{"formula": "exchange reaction WCl6(g) + AlI3(g) → WCl5I(g) + AlClI2(g)", "xc": "ωB97X-D3(BJ)", "distance between the newly bonded W and I atoms in the first product [Å]": 2.61, "W–I Mayer bond order in the first product (new bond)": 1.24, "Hirshfeld charge q(W) in the first product [e]": 0.53}
{"formula": "exchange reaction WO2Cl2(g) + AlI3(g) → WO2ClI(g) + AlClI2(g)", "xc": "ωB97X-D3(BJ)", "distance between the newly bonded W and I atoms in the first product [Å]": 2.58, "W–I Mayer bond order in the first product (new bond)": 1.13, "Hirshfeld charge q(W) in the first product [e]": 0.70}